Relaxed structures from a DFT study of these cases, among others:
- a bilayer of GaSe-type In2SSe (S-In-In-Se from the bottom) on GaSe-type In2SSe (Se-In-In-S from the bottom) in AbbA BaaB stacking; sites lettered from the bottom, anions in capitals
- a bilayer of GaSe-type In2SSe (S-In-In-Se from the bottom) on GaSe-type In2SSe (Se-In-In-S from the bottom) in AbbA CbbC stacking; sites lettered from the bottom, anions in capitals
- a bilayer of GaSe-type In2SSe (S-In-In-Se from the bottom) on GaSe-type In2SSe (Se-In-In-S from the bottom) midway between AbbA BaaB and AbbA CbbC stacking; sites lettered from the bottom, anions in capitals
- a bilayer of GaSe-type In2SSe (S-In-In-Se from the bottom) on GaSe-type In2SSe (Se-In-In-S from the bottom) in AbbA AccA stacking; sites lettered from the bottom, anions in capitals
- a bilayer of GaSe-type In2SSe (S-In-In-Se from the bottom) on GaSe-type In2SSe (Se-In-In-S from the bottom) sliding from AbbA BaaB to AbbA CbbC stacking; sites lettered from the bottom, anions in capitals
- a bilayer of GaSe-type In2SSe (S-In-In-Se from the bottom) on GaSe-type In2SSe (Se-In-In-S from the bottom) with its upper layer shifted 1/6 of the cell's long diagonal from AbbA AccA stacking; sites lettered from the bottom, anions in capitals
- a bilayer of GaSe-type In2SSe (S-In-In-Se from the bottom) on GaSe-type In2SSe (Se-In-In-S from the bottom) with its upper layer shifted 5/12 of the cell's long diagonal from AbbA AccA stacking; sites lettered from the bottom, anions in capitals
- a bilayer of GaSe-type In2SSe (S-In-In-Se from the bottom) on GaSe-type In2SSe (Se-In-In-S from the bottom) with its upper layer shifted 7/12 of the cell's long diagonal from AbbA AccA stacking; sites lettered from the bottom, anions in capitals

They can include metastable forms, forms that only their symmetry keeps from distorting, and reference structures, such as a clean host or a free molecule. Many lattices were held, and may come from another functional.

A free-standing sheet (4 In, 2 S and 2 Se atoms), relaxed in r2SCAN+rVV10:
8
Lattice="3.4033 -1.9649 0 3.4033 1.9649 0 0 0 28" pbc="T T F"
Se 0 0 6.857
In 2.269 0 8.178
In 2.269 0 10.968
S 0 0 12.109
S 0 0 15.891
In 4.538 0 17.032
In 4.538 0 19.822
Se 0 0 21.143

A free-standing sheet (4 In, 2 S and 2 Se atoms), relaxed in r2SCAN+rVV10 with the layers' lateral shift held:
8
Lattice="3.4033 -1.9649 0 3.4033 1.9649 0 0 0 28" pbc="T T F"
Se 0.027 0 7.032
In 2.295 0 8.353
In 2.245 0 11.142
S 6.777 0 12.282
S 1.163 0 15.718
In 5.696 0 16.858
In 5.646 0 19.647
Se 1.108 0 20.968

A free-standing sheet (4 In, 2 S and 2 Se atoms), relaxed in r2SCAN+rVV10:
8
Lattice="3.4033 -1.9649 0 3.4033 1.9649 0 0 0 28" pbc="T T F"
Se 0 0 7.247
In 2.269 0 8.568
In 2.269 0 11.358
S 0 0 12.494
S 2.269 0 15.506
In 0 0 16.642
In 0 0 19.432
Se 2.269 0 20.753

A free-standing sheet (4 In, 2 S and 2 Se atoms), relaxed in r2SCAN+rVV10 with the layers' lateral shift held:
8
Lattice="3.4033 -1.9649 0 3.4033 1.9649 0 0 0 28" pbc="T T F"
Se 6.791 0 7.212
In 2.253 0 8.533
In 2.285 0 11.323
S 0.016 0 12.46
S 2.82 0 15.54
In 0.551 0 16.677
In 0.583 0 19.467
Se 2.852 0 20.788

A free-standing sheet (4 In, 2 S and 2 Se atoms), relaxed in r2SCAN+rVV10 with the layers' lateral shift held:
8
Lattice="3.4033 -1.9649 0 3.4033 1.9649 0 0 0 28" pbc="T T F"
Se 6.801 0 7.184
In 2.263 0 8.505
In 2.276 0 11.295
S 0.004 0 12.433
S 3.399 0 15.567
In 1.127 0 16.705
In 1.14 0 19.495
Se 3.409 0 20.816

A free-standing sheet (4 In, 2 S and 2 Se atoms), relaxed in r2SCAN+rVV10 with the layers' lateral shift held:
8
Lattice="3.4033 -1.9649 0 3.4033 1.9649 0 0 0 28" pbc="T T F"
Se 0.009 0 7.223
In 2.278 0 8.544
In 2.262 0 11.334
S 6.795 0 12.473
S 3.982 0 15.527
In 1.708 0 16.666
In 1.692 0 19.456
Se 3.961 0 20.777

A free-standing sheet (4 In, 2 S and 2 Se atoms), relaxed in r2SCAN+rVV10:
8
Lattice="3.4033 -1.9649 0 3.4033 1.9649 0 0 0 28" pbc="T T F"
Se 0 0 7.275
In 2.269 0 8.596
In 2.269 0 11.386
S 0 0 12.524
S 4.538 0 15.476
In 2.269 0 16.614
In 2.269 0 19.404
Se 4.538 0 20.725

A free-standing sheet (4 In, 2 S and 2 Se atoms), relaxed in r2SCAN+rVV10 with the layers' lateral shift held:
8
Lattice="3.4033 -1.9649 0 3.4033 1.9649 0 0 0 28" pbc="T T F"
Se 6.785 0 7.025
In 2.247 0 8.346
In 2.288 0 11.136
S 0.025 0 12.276
S 5.647 0 15.724
In 3.384 0 16.864
In 3.425 0 19.654
Se 5.694 0 20.975

A free-standing sheet (4 In, 2 S and 2 Se atoms), relaxed in rev-vdW-DF2:
8
Lattice="3.4269 -1.9785 0 3.4269 1.9785 0 0 0 28" pbc="T T F"
Se 0 0 6.849
In 2.285 0 8.19
In 2.285 0 10.993
S 0 0 12.151
S 0 0 15.849
In 4.569 0 17.007
In 4.569 0 19.81
Se 0 0 21.151

A free-standing sheet (4 In, 2 S and 2 Se atoms), relaxed in rev-vdW-DF2 with the layers' lateral shift held:
8
Lattice="3.4269 -1.9785 0 3.4269 1.9785 0 0 0 28" pbc="T T F"
Se 0.028 0 7.015
In 2.313 0 8.356
In 2.259 0 11.159
S 6.823 0 12.316
S 1.173 0 15.684
In 5.738 0 16.841
In 5.683 0 19.644
Se 1.114 0 20.985

A free-standing sheet (4 In, 2 S and 2 Se atoms), relaxed in rev-vdW-DF2:
8
Lattice="3.4269 -1.9785 0 3.4269 1.9785 0 0 0 28" pbc="T T F"
Se 0 0 7.226
In 2.285 0 8.567
In 2.285 0 11.372
S 0 0 12.525
S 2.285 0 15.475
In 0 0 16.628
In 0 0 19.433
Se 2.285 0 20.774

A free-standing sheet (4 In, 2 S and 2 Se atoms), relaxed in rev-vdW-DF2 with the layers' lateral shift held:
8
Lattice="3.4269 -1.9785 0 3.4269 1.9785 0 0 0 28" pbc="T T F"
Se 6.838 0 7.192
In 2.269 0 8.533
In 2.3 0 11.338
S 0.015 0 12.492
S 2.84 0 15.508
In 0.555 0 16.662
In 0.587 0 19.467
Se 2.871 0 20.808

A free-standing sheet (4 In, 2 S and 2 Se atoms), relaxed in rev-vdW-DF2 with the layers' lateral shift held:
8
Lattice="3.4269 -1.9785 0 3.4269 1.9785 0 0 0 28" pbc="T T F"
Se 6.85 0 7.173
In 2.28 0 8.514
In 2.291 0 11.318
S 0.002 0 12.474
S 3.425 0 15.526
In 1.136 0 16.682
In 1.147 0 19.486
Se 3.431 0 20.827

A free-standing sheet (4 In, 2 S and 2 Se atoms), relaxed in rev-vdW-DF2 with the layers' lateral shift held:
8
Lattice="3.4269 -1.9785 0 3.4269 1.9785 0 0 0 28" pbc="T T F"
Se 0.013 0 7.229
In 2.298 0 8.57
In 2.275 0 11.373
S 6.838 0 12.529
S 4.014 0 15.471
In 1.723 0 16.627
In 1.7 0 19.43
Se 3.985 0 20.771

A free-standing sheet (4 In, 2 S and 2 Se atoms), relaxed in rev-vdW-DF2:
8
Lattice="3.4269 -1.9785 0 3.4269 1.9785 0 0 0 28" pbc="T T F"
Se 0 0 7.28
In 2.285 0 8.621
In 2.285 0 11.425
S 0 0 12.581
S 4.569 0 15.419
In 2.285 0 16.575
In 2.285 0 19.379
Se 4.569 0 20.72

A free-standing sheet (4 In, 2 S and 2 Se atoms), relaxed in rev-vdW-DF2 with the layers' lateral shift held:
8
Lattice="3.4269 -1.9785 0 3.4269 1.9785 0 0 0 28" pbc="T T F"
Se 6.828 0 7.016
In 2.259 0 8.357
In 2.307 0 11.161
S 0.029 0 12.318
S 5.683 0 15.682
In 3.405 0 16.839
In 3.452 0 19.643
Se 5.737 0 20.984

A free-standing sheet (4 In, 2 S and 2 Se atoms), relaxed in optB86b-vdW:
8
Lattice="3.4162 -1.9723 0 3.4162 1.9723 0 0 0 28" pbc="T T F"
Se 0 0 6.851
In 2.277 0 8.197
In 2.277 0 10.995
S 0 0 12.158
S 0 0 15.842
In 4.555 0 17.005
In 4.555 0 19.803
Se 0 0 21.149

A free-standing sheet (4 In, 2 S and 2 Se atoms), relaxed in optB86b-vdW with the layers' lateral shift held:
8
Lattice="3.4162 -1.9723 0 3.4162 1.9723 0 0 0 28" pbc="T T F"
Se 0.03 0 7.016
In 2.308 0 8.362
In 2.249 0 11.16
S 6.799 0 12.322
S 1.172 0 15.678
In 5.722 0 16.84
In 5.663 0 19.638
Se 1.108 0 20.984

A free-standing sheet (4 In, 2 S and 2 Se atoms), relaxed in optB86b-vdW:
8
Lattice="3.4162 -1.9723 0 3.4162 1.9723 0 0 0 28" pbc="T T F"
Se 0 0 7.224
In 2.277 0 8.57
In 2.277 0 11.369
S 0 0 12.527
S 2.277 0 15.473
In 0 0 16.631
In 0 0 19.43
Se 2.277 0 20.776

A free-standing sheet (4 In, 2 S and 2 Se atoms), relaxed in optB86b-vdW with the layers' lateral shift held:
8
Lattice="3.4162 -1.9723 0 3.4162 1.9723 0 0 0 28" pbc="T T F"
Se 6.816 0 7.187
In 2.261 0 8.534
In 2.294 0 11.332
S 0.016 0 12.492
S 2.83 0 15.508
In 0.553 0 16.668
In 0.586 0 19.466
Se 2.863 0 20.813

A free-standing sheet (4 In, 2 S and 2 Se atoms), relaxed in optB86b-vdW with the layers' lateral shift held:
8
Lattice="3.4162 -1.9723 0 3.4162 1.9723 0 0 0 28" pbc="T T F"
Se 6.829 0 7.169
In 2.273 0 8.515
In 2.284 0 11.314
S 0.002 0 12.474
S 3.414 0 15.526
In 1.133 0 16.686
In 1.143 0 19.485
Se 3.42 0 20.831

A free-standing sheet (4 In, 2 S and 2 Se atoms), relaxed in optB86b-vdW with the layers' lateral shift held:
8
Lattice="3.4162 -1.9723 0 3.4162 1.9723 0 0 0 28" pbc="T T F"
Se 0.013 0 7.223
In 2.291 0 8.569
In 2.267 0 11.367
S 6.816 0 12.528
S 4.002 0 15.472
In 1.718 0 16.633
In 1.695 0 19.431
Se 3.972 0 20.777

A free-standing sheet (4 In, 2 S and 2 Se atoms), relaxed in optB86b-vdW:
8
Lattice="3.4162 -1.9723 0 3.4162 1.9723 0 0 0 28" pbc="T T F"
Se 0 0 7.272
In 2.277 0 8.618
In 2.277 0 11.416
S 0 0 12.577
S 4.555 0 15.423
In 2.277 0 16.584
In 2.277 0 19.382
Se 4.555 0 20.728

A free-standing sheet (4 In, 2 S and 2 Se atoms), relaxed in optB86b-vdW with the layers' lateral shift held:
8
Lattice="3.4162 -1.9723 0 3.4162 1.9723 0 0 0 28" pbc="T T F"
Se 6.805 0 7.017
In 2.25 0 8.364
In 2.302 0 11.161
S 0.031 0 12.324
S 5.663 0 15.676
In 3.392 0 16.839
In 3.444 0 19.636
Se 5.721 0 20.983

A free-standing sheet (4 In, 2 S and 2 Se atoms), relaxed in LDA:
8
Lattice="3.3578 -1.9386 0 3.3578 1.9386 0 0 0 28" pbc="T T F"
Se 0 0 6.958
In 2.239 0 8.282
In 2.239 0 11.025
S 0 0 12.173
S 0 0 15.827
In 4.477 0 16.975
In 4.477 0 19.718
Se 0 0 21.042

A free-standing sheet (4 In, 2 S and 2 Se atoms), relaxed in LDA with the layers' lateral shift held:
8
Lattice="3.3578 -1.9386 0 3.3578 1.9386 0 0 0 28" pbc="T T F"
Se 0.019 0 7.133
In 2.257 0 8.457
In 2.221 0 11.2
S 6.695 0 12.347
S 1.14 0 15.653
In 5.614 0 16.8
In 5.577 0 19.543
Se 1.1 0 20.867

A free-standing sheet (4 In, 2 S and 2 Se atoms), relaxed in LDA:
8
Lattice="3.3578 -1.9386 0 3.3578 1.9386 0 0 0 28" pbc="T T F"
Se 0 0 7.37
In 2.239 0 8.693
In 2.239 0 11.438
S 0 0 12.582
S 2.239 0 15.418
In 0 0 16.562
In 0 0 19.307
Se 2.239 0 20.63

A free-standing sheet (4 In, 2 S and 2 Se atoms), relaxed in LDA with the layers' lateral shift held:
8
Lattice="3.3578 -1.9386 0 3.3578 1.9386 0 0 0 28" pbc="T T F"
Se 6.703 0 7.338
In 2.226 0 8.662
In 2.252 0 11.405
S 0.013 0 12.55
S 2.785 0 15.45
In 0.547 0 16.595
In 0.572 0 19.338
Se 2.811 0 20.662

A free-standing sheet (4 In, 2 S and 2 Se atoms), relaxed in LDA with the layers' lateral shift held:
8
Lattice="3.3578 -1.9386 0 3.3578 1.9386 0 0 0 28" pbc="T T F"
Se 6.712 0 7.323
In 2.235 0 8.647
In 2.244 0 11.39
S 0.002 0 12.536
S 3.356 0 15.464
In 1.113 0 16.61
In 1.123 0 19.353
Se 3.361 0 20.677

A free-standing sheet (4 In, 2 S and 2 Se atoms), relaxed in LDA with the layers' lateral shift held:
8
Lattice="3.3578 -1.9386 0 3.3578 1.9386 0 0 0 28" pbc="T T F"
Se 0.011 0 7.385
In 2.25 0 8.708
In 2.23 0 11.452
S 6.701 0 12.599
S 3.932 0 15.401
In 1.687 0 16.548
In 1.668 0 19.292
Se 3.906 0 20.615

A free-standing sheet (4 In, 2 S and 2 Se atoms), relaxed in LDA:
8
Lattice="3.3578 -1.9386 0 3.3578 1.9386 0 0 0 28" pbc="T T F"
Se 0 0 7.446
In 2.239 0 8.769
In 2.239 0 11.514
S 0 0 12.661
S 4.477 0 15.339
In 2.239 0 16.486
In 2.239 0 19.231
Se 4.477 0 20.554

A free-standing sheet (4 In, 2 S and 2 Se atoms), relaxed in LDA with the layers' lateral shift held:
8
Lattice="3.3578 -1.9386 0 3.3578 1.9386 0 0 0 28" pbc="T T F"
Se 6.701 0 7.131
In 2.224 0 8.454
In 2.251 0 11.198
S 0.017 0 12.345
S 5.579 0 15.655
In 3.346 0 16.802
In 3.372 0 19.546
Se 5.611 0 20.869

A free-standing sheet (4 In, 2 S and 2 Se atoms), relaxed in r2SCAN+rVV10 with the layers' lateral shift held:
8
Lattice="3.4033 -1.9649 0 3.4033 1.9649 0 0 0 28" pbc="T T F"
Se 3.399 1.939 7.117
In 2.264 -0.026 8.438
In 2.274 0.023 11.228
S 3.407 -1.936 12.367
S 3.4 0.463 15.633
In 1.129 0.468 16.772
In 1.139 0.517 19.562
Se 3.407 0.517 20.883
